Simulation summary

LaPdAuIn [R3m, #160] was studied in MS1 (remark: doubtful: it includes the strain energy of another functional's geometry), where its formation energy equals -0.79 eV atom⁻¹.